Simulation summary

r2SCAN meta-GGA gives the (210) surface of CsSrF3 [Pm-3m] (ending in SrF2 over CsF and, on the other side, ending in CsF over SrF2) an averaged surface energy E_surf of 0.50 J m⁻², an energy of filled surface states above the top of the valence band of 0.90 eV and a mean surface stress (fxx + fyy)/2 (tension positive) of 0.4 N/m.
r2SCAN meta-GGA gives a neutral Sr vacancy in SrPt3Al2 [P6/mmm] (Sr-rich) an unrelaxed formation energy E_f of 3.81 eV and a change in total magnetic moment of 0.0 μB.
HSE06 hybrid DFT gives vanadium on the Ca site in calcium pyrovanadate [C2/m] a (+/0) level relative to the valence band maximum of 3.74 eV and a (+/0) level's depth below the conduction band minimum of 1.04 eV.
r2SCAN meta-GGA gives the (101) surface of Fe5Al2Si [I4/mmm] (ending in half a plane of Fe over Fe and Al) a surface energy γ of 2.17 J m⁻².
r2SCAN meta-GGA predicts that an electron trapped by its own lattice distortion in paracelsian-type SrGa2Si2O8 has an E_trap of 0.01 eV, a level position below the CBM of 2.22 eV and a lattice distortion energy of 2.21 eV.
r2SCAN+rVV10 predicts that the V(Ac)⁰ defect in Ac4PtSe3 [Cmmm] (4i, frac. coords. 0 0.25 0, μ_Ac at the Ac-rich limit) has a defect formation enthalpy ΔHf of 2.55 eV.
r2SCAN+U predicts that the (01-15) surface of delafossite AgFeO2 [R-3m] (ending in half a plane of Ag over O) has an energy of filled surface states above the top of the valence band of 0.34 eV and a tensile surface stress τ averaged over in-plane directions of 0.7 N/m.
r2SCAN+rVV10 gives CdSn2Cl6 [C2/m] an exfoliation energy per unit area of 21.1 meV/Å^2, an E_exfol/atom of 104 meV per atom and an interlayer binding energy without relaxation of the isolated layer of 25.9 meV/Å^2.